We ran r²SCAN on ordered LiZnAs$_{0.75}$P$_{0.25}$ (space group Cm, No. 8) and found that its enthalpy of formation is -0.60 eV atom⁻¹.
We ran r²SCAN on MnGa2Se4 (space group I-4) (-2.4% biaxial strain in the (001) plane) and found that its lowest zone-center optical phonon frequency (negative if imaginary) is 74.35 cm⁻¹.
We ran HISS on La2PtRuSi6 (space group Amm2, orthorhombic) and found that its calculated VBM–CBM gap is 0.00 eV.
When CaMnTe$_2$O$_8$ (space group C2/m, No. 12) is calculated with r²SCAN, the enthalpy of formation is -1.52 eV atom⁻¹.
When ZrGeO$_4$ (zirconium orthogermanate) (space group Cmmm, No. 65) (-2.25% uniaxial strain along [100]) is calculated with rigid-ion Morse (force field), the energy relative to the unstrained structure is 6.524 meV atom⁻¹ and the stress along the uniaxial loading direction (positive for tension) is -8.460 GPa.
We ran LDA (VWN) on Cu$_3$Al (space group I4/mmm, No. 139) and found that its density of states N(E) averaged over approximately E$_F$ ± 0.2 eV is 0.312 states/eV per atom and its average v$_F$ is 9.658 10⁵ m/s.
We ran r²SCAN on Zr$_2$Ir$_2$BiSb (space group P$\bar{4}$m2, No. 115) and found that its electron band mass is 0.19 mₑ.
When SnCdSe$_2$ (space group P$\bar{4}$m2, No. 115) is calculated with HSE06, the enthalpy of formation is -0.42 eV atom⁻¹.